Simulation summary

an α-In₂Se₃-type monolayer of Al₂Se₂Te (Se-Al-Se-Al-Te from the bottom) (relaxed from a polar start, fourfold metal below and sixfold above) was studied in HSE06 on r²SCAN+rVV10 geometries (remark: not checked against measurements), where its valence band maximum relative to the vacuum above (at Γ) equals -5.616 eV and its conduction band minimum relative to the vacuum above (at Γ) equals -4.696 eV.
Within DFT-r2SCAN, an O atom taking the place of an N dangling-bond atom backed by two Si and one Ga, near the interface of Si₃N₄ deposited on polar-face Al₀.₂₅Ga₀.₇₅N (1.4 Å into the amorphous Si3N4 from interface 1, the metal face, (0001), of Al0.25Ga0.75N against Si3N4) (remark: one site in one model; shallow levels aren't counted; the defect moves or rebonds away from this site; the carrier is trapped on other atoms nearby) is found to have a stable charge with the Fermi level at the VBM of Al0.25Ga0.75N of 1 e and a stable charge with the Fermi level at the CBM of Al0.25Ga0.75N of 0.00 e.
Within DFT-r2SCAN, interphase-boundary diffusion of C along the coincidence-matched Cu(111)/Ru(0001) interface (matched at 13:12 surface cells, rotated by 16.1°, Ru strained by -2.7% and -2.7%) (remark: this method missed its lab check; an idealized interface; metastable, as the host can rebuild around the defect) is found to have a segregation energy from its most stable site in bulk Cu (negative if bound) of -2.00 eV.
An O atom (bonded to 1 In, 1 Ga and 2 Zn; to 1 In, 1 Ga and 1 Zn without the defect; 2.59 Å from the defect) at an O vacancy with one H 4.0 Å away (charge -1; as H on metal; the missing O was bonded to 2 Ga and 2 Zn; the metals nearest to the vacant site are Ga at 1.3 Å, Zn at 1.8 Å, Zn at 2.0 Å, Zn at 3.1 Å and Ga at 3.6 Å) in amorphous 1:3:6 indium-gallium-zinc oxide was studied in HSE06 on r²SCAN geometries (remark: such values missed their lab check; a learned potential made the glass; metals trap two of the electrons, and in HSE06 such forms are almost never as stable as charge +1; includes a lasting rearrangement of the glass), where its quadrupole coupling C_Q of ¹⁷O equals -2.86 MHz.